Computed values

PBEsol on rescaled r2SCAN geometries run on CuAl2 (space group No. 140), Mo_Al + O_i defect complex, θ phase structure, 96-site supercell (remark: not checked against measurements; the interaction reaches far, so further shells and periodic images may matter; only an order of magnitude, with no vibrational entropy) finished: log10 of the equilibrium association constant K = [XY]/([X][Y]) in dilute solution at 100 °C (pair and free-solute concentrations per host atom) = 3.4, log10 of the equilibrium association constant K = [XY]/([X][Y]) in dilute solution at 400 °C (pair and free-solute concentrations per host atom) = 2.2
r2SCAN run on Cu (space group No. 225), Ti_Cu + B_i defect complex, 108-site supercell (remark: not checked against measurements; the lone B has another site of nearly the same energy; only an order of magnitude, with no vibrational entropy) finished: log10 of the equilibrium association constant K = [XY]/([X][Y]) in dilute solution at 100 °C (pair and free-solute concentrations per host atom) = 4.5, log10 of the equilibrium association constant K = [XY]/([X][Y]) in dilute solution at 400 °C (pair and free-solute concentrations per host atom) = 2.9
r2SCAN run on Al (space group No. 225), W_Al + O_i defect complex, 108-site supercell (remark: not checked against measurements; may not be converged with the k-mesh; only an order of magnitude, with no vibrational entropy) finished: log10 of the equilibrium association constant K = [XY]/([X][Y]) in dilute solution at 100 °C (pair and free-solute concentrations per host atom) = 1.9, log10 of the equilibrium association constant K = [XY]/([X][Y]) in dilute solution at 400 °C (pair and free-solute concentrations per host atom) = 1.7
PBEsol on rescaled r2SCAN geometries run on Mo (space group No. 229), defect pair of interstitial oxygen and off-center fluorine substituting for molybdenum, 108-site supercell (remark: not checked against measurements; may include binding to the vacancy beside F; the interaction reaches far, so further shells and periodic images may matter; only an order of magnitude, with no vibrational entropy) finished: log10 of the equilibrium association constant K = [XY]/([X][Y]) in dilute solution at 100 °C (pair and free-solute concentrations per host atom) = 35.4, log10 of the equilibrium association constant K = [XY]/([X][Y]) in dilute solution at 400 °C (pair and free-solute concentrations per host atom) = 19.4
r2SCAN run on Ag (space group No. 225), substitutional In-Pt pair (both on Ag sites), 108-site supercell (remark: not checked against measurements; only an order of magnitude, with no vibrational entropy) finished: log10 of the equilibrium association constant K = [XY]/([X][Y]) in dilute solution at 100 °C (pair and free-solute concentrations per host atom) = 2.8, log10 of the equilibrium association constant K = [XY]/([X][Y]) in dilute solution at 400 °C (pair and free-solute concentrations per host atom) = 2.0
PBEsol on rescaled r2SCAN geometries run on Rh (space group No. 225), Al_Rh + O_i defect complex, 108-site supercell (remark: not checked against measurements; the interaction reaches far, so further shells and periodic images may matter; only an order of magnitude, with no vibrational entropy) finished: log10 of the equilibrium association constant K = [XY]/([X][Y]) in dilute solution at 100 °C (pair and free-solute concentrations per host atom) = 12.2, log10 of the equilibrium association constant K = [XY]/([X][Y]) in dilute solution at 400 °C (pair and free-solute concentrations per host atom) = 7.0
RPBE on rescaled r2SCAN geometries run on NiSi (space group No. 62), aluminum–oxygen pair, where aluminum replaces silicon and oxygen is displaced from the center of a vacant nickel site,, MnP type structure, 96-site supercell (remark: not checked against measurements; may include binding to the vacancy beside O; only an order of magnitude, with no vibrational entropy) finished: log10 of the equilibrium association constant K = [XY]/([X][Y]) in dilute solution at 100 °C (pair and free-solute concentrations per host atom) = 8.7, log10 of the equilibrium association constant K = [XY]/([X][Y]) in dilute solution at 400 °C (pair and free-solute concentrations per host atom) = 5.1
RPBE on rescaled r2SCAN geometries run on Ru (space group No. 194), Al_Ru + H_i defect complex, 96-site supercell (remark: not checked against measurements; only an order of magnitude, with no vibrational entropy) finished: log10 of the equilibrium association constant K = [XY]/([X][Y]) in dilute solution at 100 °C (pair and free-solute concentrations per host atom) = 1.7, log10 of the equilibrium association constant K = [XY]/([X][Y]) in dilute solution at 400 °C (pair and free-solute concentrations per host atom) = 1.4